First-principles data

Nb2TaN3 (#11), +2% uniaxial strain along [001] by DFT-r2SCAN → longest distance from N to its first shell of neighbours 2.318 Å, mean transverse strain -0.952 %
ordered YIn1.5Al0.5N3 (#8), on the lattice of Y2Sc3AlN6 by DFT-HSE06 → theoretical band gap 1.66 eV
TiMnCl6, nanosheet by PBE+D2 → net moment 0.62 μB per atom
Sn2Ag3Au3 (#38), -3.6% biaxial strain in the (001) plane by vdW-DF-cx → density of states within about 0.2 eV of the Fermi level 0.308 states/eV per atom
CuScF4 (#166) by PET-MAD-S 1.6+D3(BJ) (machine-learned potential) → energy of formation -3.12 eV per atom
CaZn3O4 (I-42m) by DFT-PBE → theoretical smallest direct gap 1.503 eV
YPbPS (P4/mmm), -3% biaxial strain in the (001) plane by MACE-MPA-0 (machine-learned potential) → energy relative to the unstrained cell 27.17 meV/atom, mean in-plane stress, positive in tension -6.308 GPa
3R-WSe2 by rev-vdW-DF2 → shear modulus (Hill average) 35.61 GPa, Young's modulus (Hill average) 86.31 GPa, elastic constant C11 191.3 GPa, elastic constant C12 38.81 GPa, elastic constant C13 14.16 GPa [experimental value: WSe2 (P63/mmc): Young's modulus = 258.6 GPa (monolayer)]